Calculated properties

CeSnAsN in R-3m, No. 166 / r²SCAN+rVV10 / mean electron effective mass 18.00 m_e
bismuth antimonate (BiSbO4) in Cmcm, No. 63 / DFT (r2SCAN) / mean electron effective mass 0.76 m_e
LiCuF5 in C2/c / DFT (r2SCAN) / mean electron effective mass 1.60 m_e
Rb3TbDy2O6 in C2/m, No. 12 / DFT (r2SCAN) / mean electron effective mass 0.58 m_e
Al4SbAs3 in P-43m, No. 215 / r²SCAN+rVV10 / mean electron effective mass 0.23 m_e
Rb2K3PuO6 in C2/m, No. 12 / DFT (r2SCAN) / mean electron effective mass 30.00 m_e
TlCoCrCl6 in C2 / r²SCAN+U+rVV10 / mean electron effective mass 3.30 m_e
K2ZnGeBr6 in R3, No. 146 / r²SCAN+rVV10 / mean electron effective mass 0.63 m_e
Li6CrBr8 in I4/mmm / r²SCAN+U / mean electron effective mass 2.70 m_e
CaGe(BO3)2 in R-3 / DFT (r2SCAN) / mean electron effective mass 1.30 m_e
C6H15CdN9O3 in Cc, No. 9 / r²SCAN+rVV10 / mean electron effective mass 12.00 m_e
NaMnBrCl2 in Cmcm / r²SCAN+U / mean electron effective mass 2.00 m_e
Y3BS6 in Cmc2_1, No. 36 / DFT (r2SCAN) / mean electron effective mass 0.90 m_e
LaBiO3 in R3c, No. 161 / DFT (r2SCAN) / mean electron effective mass 1.20 m_e
UBr3F in C2/m, No. 12 / r²SCAN+rVV10 / mean electron effective mass 12.00 m_e
FrTaCl6 in C2/c, No. 15 / r²SCAN+rVV10 / mean electron effective mass 4.00 m_e